Computed values

AgCuLa2O2Te2 (P-4m2) by r2SCAN shifted to the HSE06 gap → refractive index extrapolated to infinite wavelength 2.70, clamped-ion dielectric permittivity ε(∞) 7.26, real part of the complex refractive index at 589 nm 2.93, optical birefringence (λ → ∞) 0.004, 589 nm birefringence 0.010, energy at which direct absorption first reaches 1 per micrometre 2.70 eV
Ag5As (Cmmm) by DFT (r2SCAN) → ε′(633 nm) -11, imaginary relative permittivity (2nk) at 633 nm 15